{"formula": "surface reaction NbBr5* + H* ⟶ NbBr4* + HBr* over Si-terminated NbSi2(10-12) with 9.8 nm⁻² of preadsorbed H", "case": "surface cell area 1.53 nm²", "xc": "rev-vdW-DF2", "remark": "this method missed its lab check on clean surfaces' barriers; the barrier may be too high, as the path starts above the reactants' lowest state; the saddle has no imaginary mode on a rigid slab; the layer rearranges into a higher form than its reference, and a lower one may exist; the clean surface's value is doubtful", "ΔETS relative to the clean surface (gas-phase reference for both) [eV]": 1.85}
{"formula": "otherwise H-covered Si(110)", "case": "band of the Si-H stretch of SiH bonded to three Si (the higher in wavenumber of 2 such; 3 modes per cell) at the reacting site after the step GaCl3(g) → GaCl2* + Cl* (at two bonded surface atoms (bare Si and bare Si)), 1.3 nm² cell", "xc": "r²SCAN+rVV10", "remark": "the product may have lower forms", "average length of the stretching bonds [Å]": 1.490, "Cartesian harmonic force constant k coupling the two atoms along their bond [eV/Å²]": 16.3}
{"formula": "protonolysis reaction SiH2I2(g) + (CH3)2NNH2(g) → SiHI2NHN(CH3)2(g) + H2(g)", "xc": "r²SCAN-D4//ωB97X-D3(BJ)", "ΔrH(298 K) [kJ/mol]": -65.1}
{"formula": "α-cristobalite SiO2(101) slab with 4.9 single Si–OH groups per square nanometer of surface", "case": "reaction O-WF5* + tBuOH → O-WF4(OtBu)* + HF (co-reactant's ligand exchange; following O-H* + WF6 → O-WF5* + HF; the grafted W is bonded to one O of the surface), 1.63 nm² supercell", "xc": "HSE06-D3(BJ)//r²SCAN+rVV10", "slab LUMO energy relative to vacuum after the reaction step (any gaseous product removed) [eV]": -3.95}
{"formula": "HI* dissociation into H* and I* on F-covered Rh(111) (11.9 F atoms nm⁻²)", "case": "surface cell area 1.01 nm²", "xc": "harmonic transition-state theory on rev-vdW-DF2", "remark": "this method missed its lab check on clean surfaces' barriers; no saddle, as the path falls straight to the products", "log10 of the reverse rate coefficient in s⁻¹ per surface site at 300 °C, for unit coverages of the reacting species": 7.5}
{"formula": "cubic ordered Ga0.25Al0.75P", "sg": "P-43m", "case": "P-site Te (Te(P)), ordered alloy", "xc": "HSE06 + a hydrogenic model with r²SCAN's band mass", "remark": "this method missed its lab check", "(+1/0) donor level above the valence band [eV]": 2.16, "donor ionization energy (+1/0) [eV]": 0.15}
{"formula": "cubic cobalt disilicide", "sg": "Fm-3m", "case": "Cd hopping between interstitial positions", "xc": "optB86b-vdW on r²SCAN geometries", "remark": "not checked against measurements", "migration barrier in all three dimensions [eV]": 2.53, "transition-state solution energy of Cd, highest saddle, vs. elemental bulk Cd [eV]": 5.80}
{"formula": "gas-phase dissociation GeMe(NMe2)⁺ → GeMe + NMe2⁺ (rearranged)", "xc": "ωB97M-V//ωB97X-D3(BJ)", "remark": "not checked against measurements", "0 K dissociation energy [eV]": 1.14}
{"formula": "non-crystalline In-Ga oxide of metal composition In:Ga = 3:1", "case": "O vacancy (charge +1; the missing O was bonded to 2 In and 1 Ga; nearest metals Ga at 1.7 Å, In at 2.3 Å, In at 2.4 Å, In at 3.1 Å and Ga at 3.5 Å)", "xc": "r2SCAN", "remark": "not checked against measurements; a learned potential made the glass; this form is never the stable one in HSE06", "In, Ga and H hyperfine-induced ESR width (SD of the full spectrum about its centre) [mT]": 70.8, "root-mean-square width of the entire electron spin resonance spectrum arising from indium, gallium and hydrogen hyperfine interactions (neglecting the nucleus that broadens it most) [mT]": 17.3, "participation ratio P of the spin distribution (~180-atom cell, whole cell = 1)": 0.039}
{"formula": "the gas-phase addition MoO2Cl2 + HCOOH → MoO(HCOO)(OH)Cl2", "xc": "CCSD(T)//ωB97X-D3(BJ)", "remark": "not checked against measurements", "ΔrH(298 K) [kJ/mol]": 13.4}
{"formula": "cubic trinickel aluminide", "sg": "Pm-3m", "case": "interstitial N (N(i)), in equilibrium with NH3 and H2 at 1 bar each, compound phases excluded", "xc": "PBEsol on rescaled r²SCAN geometries", "remark": "not checked against measurements; run without spin, though r2SCAN would give the crystal moments", "log₁₀ solubility of N (N/host atomic ratio) at 100 °C": -3.3}
{"formula": "amorphous In-Ga-Zn-O (In:Ga:Zn = 1:1:2)", "case": "O atom (bonded to 1 In, 1 Ga and 2 Zn; 3.13 Å from the defect) at an O vacancy holding one H (charge +1; as H on metal; the missing O was bonded to 2 In and 2 Zn; nearest metals Zn at 1.7 Å, In at 2.2 Å, In at 2.5 Å, Zn at 2.7 Å and Ga at 3.2 Å)", "xc": "HSE06 on r²SCAN geometries", "remark": "such values missed their lab check; a learned potential made the glass", "C_Q (e²qQ/h) of ¹⁷O [MHz]": 1.98}
{"formula": "Si4O5N2 in non-crystalline form", "case": "reaction Si-O + H2 → Si-H + H-O of one molecule with one Si-O bond, one site selected for a low-lying transition state and product, d(Si–O) = 1.65 Å, ∠Si–O–Si = 91°, attacked Si with 2 O and 2 N neighbors, leaving O with 2 Si", "xc": "transition-state theory on r²SCAN+rVV10", "remark": "not checked against measurements; a learned potential made the glass; other bonds change too; no tunnelling or back reaction", "common logarithm of the preexponential factor A in s⁻¹ (T = 900 °C, zero-point contribution included)": 12.2}
{"formula": "gaseous AlH2(PH3)", "case": "name: dihydrido(phosphine)aluminium", "xc": "binary-encounter-Bethe (BEB) theory on G0W0 levels//ωB97X-D3(BJ)", "remark": "not checked against measurements", "Maxwellian-averaged ionization rate coefficient at an electron temperature of 2 eV [m³/s]": 1.2e-15, "Maxwellian-averaged ionization rate coefficient at an electron temperature of 3 eV [m³/s]": 5.7e-15, "Maxwellian-averaged ionization rate coefficient at an electron temperature of 5 eV [m³/s]": 2.5e-14, "Maxwellian-averaged ionization rate coefficient at an electron temperature of 10 eV [m³/s]": 9.6e-14}
{"formula": "non-crystalline Si3N4 with 4.3 F and 4.3 NH terminations per nm²", "case": "intact adsorbed EtOH, surface coverage 0.86 nm⁻²", "xc": "r²SCAN on r²SCAN+rVV10 geometries", "remark": "one small patch, and a learned potential made the glass; the surface is metastable, as it has a lower form", "vacuum-level shift upon adsorption (vs. the adsorbate-free surface) [eV]": -0.58}
{"formula": "bare Ir(111)", "case": "W atom (bonded to 6 Cl, and to Ir of the surface) of intact adsorbed WCl6, coverage 0.98 per nm²", "xc": "r²SCAN ΔSCF on r²SCAN+rVV10 geometries", "remark": "not checked against measurements; at best metastable, as a reacted form is lower; less sure for a transition metal in a compound", "EB(W 4f7/2) + Φ(adsorbate-free surface) − EB(W 4f7/2 of W bonded to 6 Cl in gas-phase WCl6) [eV]": -4.46, "initial-state W 4f7/2 binding energy shift (vs. W bound to 6 Cl in gaseous WCl6, work function of the adsorbate-free surface added) [eV]": -1.53, "final-state (FS) term of the W 4f7/2 CLS (ref. W bound to 6 Cl in WCl6 gas, adsorbate-free surface WF added) [eV]": -2.93}